Computed values

We ran r²SCAN on Ca3TlO (space group Pm-3m) and found that its calculated band gap Eg is 0.0 eV.